Simulation summary

Within harmonic transition-state theory on RPBE//rev-vdW-DF2, the reaction Mo(cyclo[C(CH2CH2)CHCHCHCH])* → Mo* + cyclo[C(CH2CH2)CHCHCHCH]* on Mo(110) (remark: the barrier may be far too high, as the path may not begin at the reactant's lowest pose; DFT didn't follow the whole path) is found to have a log10 of the forward rate constant in s⁻¹ (200 °C) of 5.9, a log10 of the forward rate constant in s⁻¹ (300 °C) of 7.2, a log10 of the forward rate constant in s⁻¹ (400 °C) of 8.1 and a log10 of the backward rate constant in s⁻¹ (300 °C, per site at unit coverages) of 4.7. CH3CO* → CH3* + CO* on Ru(10-15) was studied in harmonic transition-state theory on RPBE//rev-vdW-DF2, where its log10 of the forward rate constant in s⁻¹ (200 °C) equals 8.3, its log10 of the forward rate constant in s⁻¹ (300 °C) equals 9.3, its log10 of the forward rate constant in s⁻¹ (400 °C) equals 10.1 and its log10 of the backward rate constant in s⁻¹ (300 °C, per site at unit coverages) equals 3.1. Within harmonic transition-state theory on RPBE//rev-vdW-DF2, the elementary step SiF2I2* + * → SiF2I* + I* on tetragonal MoSi2(112) with Si termination (remark: the reactant is unbound in this method, so this means little) is found to have a log10 of the forward rate constant in s⁻¹ (200 °C) of 8.8, a log10 of the forward rate constant in s⁻¹ (300 °C) of 9.4 and a log10 of the forward rate constant in s⁻¹ (400 °C) of 9.9. the reaction WHCp2* → WCp2* + H* on W(110) was studied in harmonic transition-state theory on RPBE//rev-vdW-DF2, where its log10 of the forward rate constant in s⁻¹ (200 °C) equals 11.0, its log10 of the forward rate constant in s⁻¹ (300 °C) equals 11.3, its log10 of the forward rate constant in s⁻¹ (400 °C) equals 11.6 and its log10 of the backward rate constant in s⁻¹ (300 °C, per site at unit coverages) equals 9.9. the elementary step C2H6* + * → C2H5* + H* on tetragonal WSi2(112) with Si termination was studied in harmonic transition-state theory on RPBE//rev-vdW-DF2 (remark: the reactant is unbound in this method, so this means little), where its log10 of the forward rate constant in s⁻¹ (200 °C) equals -3.0, its log10 of the forward rate constant in s⁻¹ (300 °C) equals -0.5 and its log10 of the forward rate constant in s⁻¹ (400 °C) equals 1.2. Within harmonic transition-state theory on r²SCAN+rVV10//rev-vdW-DF2, the reaction Al(CH3CH(CH3)O)(N(CH3)2)2* → Al(N(CH3)2)2* + CH3CH(CH3)O* on Al-terminated γ-TiAl(110) (remark: the same calculation in rev-vdW-DF2 missed its lab check on barriers; the slab's lower magnetic state isn't used) is found to have a log10 of the forward rate constant in s⁻¹ (200 °C) of 4.6, a log10 of the forward rate constant in s⁻¹ (300 °C) of 6.2, a log10 of the forward rate constant in s⁻¹ (400 °C) of 7.3, a log10 of the backward rate constant in s⁻¹ (300 °C, per site at unit coverages) of 5.6 and a log10 of the reaction probability per collision from the gas (300 °C) of 0.0. Within harmonic transition-state theory on RPBE//rev-vdW-DF2, CHNC* → CH* + CN* on Rh(111) is found to have a log10 of the forward rate constant in s⁻¹ (200 °C) of 7.5, a log10 of the forward rate constant in s⁻¹ (300 °C) of 8.5, a log10 of the forward rate constant in s⁻¹ (400 °C) of 9.3 and a log10 of the backward rate constant in s⁻¹ (300 °C, per site at unit coverages) of 1.3. the loss of one H atom from adsorbed CH3CH(CH2)NC(CH3)O to the Co(0001) surface, leaving CH3CH(CH)NC(CH3)O* and H* was studied in harmonic transition-state theory on rev-vdW-DF2 (remark: this method missed its lab check on barriers), where its log10 of the forward rate constant in s⁻¹ (200 °C) equals 9.3, its log10 of the forward rate constant in s⁻¹ (300 °C) equals 10.0, its log10 of the forward rate constant in s⁻¹ (400 °C) equals 10.5 and its log10 of the backward rate constant in s⁻¹ (300 °C, per site at unit coverages) equals 7.6.